{"formula": "ordered Sn0.6Ge0.4S1.4Se0.6", "case": "2D slab", "xc": "DFT-PBE", "remark": "doubtful: it includes the strain energy of another functional's geometry", "ΔE_mix vs. isostructural 2D Sn5S7Se3 and 2D Ge5S7Se3 [meV per atom]": 20.40}